{"formula": "ZnS", "sg": "P3m1", "xc": "DFT (PBEsol)", "lowest zone-centre optic mode frequency (negative when imaginary) [1/cm]": 27.40}
{"formula": "Zn4S3Te", "sg": "I-42m", "xc": "r2SCAN meta-GGA", "volume [Å³ per atom]": 22}
{"formula": "KPdO6Br", "sg": "P312", "xc": "GW (G0W0 from HSE06)", "calculated minimum direct energy gap [eV]": 4.128}
{"formula": "CuV2O6", "sg": "P-1", "case": "-1% uniaxial strain along [001]", "xc": "r2SCAN meta-GGA", "remark": "without LO-TO splitting", "highest phonon wavenumber at q = 0 (without LO–TO splitting) [1/cm]": 958}
{"formula": "HfMoSi2C4", "sg": "P3m1", "case": "(0001) plane strained biaxially by +2%, remaining dimensions unchanged", "xc": "SevenNet-l3i5 (machine-learned potential)", "energy relative to the unstrained structure [meV per atom]": 14.38, "mean in-plane normal stress in the tension-positive convention [GPa]": 8.792}
{"formula": "Sn3Si5GeC3", "sg": "Cm", "case": "under biaxial strain of -3% in the (001) plane", "xc": "vdW-DF2", "energy relative to the unstrained structure [meV per atom]": 24.05, "mean in-plane normal stress in the tension-positive convention [GPa]": -6.789}
{"formula": "SbGaS3", "sg": "R3c", "xc": "PET-OMat-S (machine-learned potential)", "ΔE_f [eV per atom]": -0.3}
{"formula": "NiNbAl2", "sg": "P4/mmm", "xc": "OFR2", "volume [Å³ per atom]": 14}
{"formula": "BaCaZnCd", "sg": "F-43m", "case": "same cell size and shape as BaCaZnIn", "xc": "DFT (PBEsol)", "remark": "doubtful", "electron-phonon coupling constant λ": 0.681}
{"formula": "chalcopyrite zinc tin nitride", "sg": "I-42d", "xc": "HSE06 hybrid DFT", "calculated minimum direct energy gap [eV]": 1.231}
{"formula": "Cd2HgSeTeS", "sg": "C2", "xc": "Stillinger-Weber (force field)", "Hill shear modulus [GPa]": 24.88, "Hill Young's modulus E_H [GPa]": 64.29, "highest zone-center phonon frequency of the computed cell [1/cm]": 352.5, "Cd2HgSeTe2–Cd2HgSeS2 mixing energy (Imm2 endmembers as reference) [meV per atom]": 9.479, "Voigt-Reuss-Hill Poisson ratio ν_VRH": 0.292, "v_L (polycrystal) [km s⁻¹]": 3.637}
{"formula": "Mg2SiGePSb3", "sg": "P1", "xc": "DFT (PBEsol)", "hole conductivity effective mass (directional harmonic mean) [m_e]": 0.175, "Hill shear modulus [GPa]": 20.35, "Hill Young's modulus E_H [GPa]": 53.72, "highest zone-center phonon frequency of the computed cell [1/cm]": 428.6, "Mg2Si2PSb3–Mg2Ge2PSb3 mixing energy (C2 endmembers as reference) [meV per atom]": -0.775, "Voigt-Reuss-Hill Poisson ratio ν_VRH": 0.320}
{"formula": "Al3B2As5", "sg": "R3m", "case": "same cell size and shape as Al3B2P5", "xc": "PBE0+SOC", "calculated minimum direct energy gap [eV]": 2.307}
{"formula": "tetragonal TiIr", "xc": "DFT (PBEsol)", "DOS within ~0.2 eV of E_F [states/eV per atom]": 0.992, "average v_F [10⁵ m/s]": 4.266, "isotropically averaged Drude plasma energy [eV]": 6.360, "intraband plasma frequency ω_p (E ∥ ab) [eV]": 5.896, "Drude ħω_p (c-axis component) [eV]": 7.197, "(ρλ)_avg over directions [10⁻¹⁶ Ω m²]": 6.196}
{"formula": "Pd7Sn", "sg": "Fm-3m", "xc": "MACE-MPA-0 (machine-learned potential)", "remark": "without LO-TO splitting", "highest phonon wavenumber at q = 0 (without LO–TO splitting) [1/cm]": 204}
{"formula": "oxygen", "sg": "P4_2/mnm", "case": "at 3 GPa", "xc": "QSGW", "calculated bandgap [eV]": 8.5}